LaScHf2O7 (space group Immm, #71), C2 configuration, 67% heteroatomic pairs
functional: PBEsol
remark: doubtful: the cells may differ in a second way, such as a distortion that only some of them made, so their differences needn't come from the stated change
electron band mass: 6.09 mₑ

Li4AgI5 (space group R-3m, #166)
functional: PBE
electron band mass: 0.64 mₑ

CuAlTi2O6 (space group R3, #146), -0.75% (0001) biaxial strain
functional: r2SCAN
remark: doubtful
electron band mass: 3.13 mₑ

BaAl2B2O7 (space group R32, #155), +3% (0001) biaxial strain
functional: r2SCAN
electron band mass: 0.55 mₑ

Cd4SeTe3 (space group P3m1), +1% biaxial strain in the (0001) plane
functional: PW91
electron band mass: 0.05 mₑ

cubic BaTiO3
functional: PBE
electron band mass: 0.60 mₑ
experiment: BaTiO3 (phase not stated): electron mass = 10 m_e (smallest effective mass, slightly oxygen-deficient)

I-AuBr (space group I41/amd), -1.5% biaxial strain in the (001) plane
functional: optB88-vdW
electron band mass: 0.66 mₑ

Mg2Zn3Se5 (space group R3m)
functional: AM05
electron band mass: 0.12 mₑ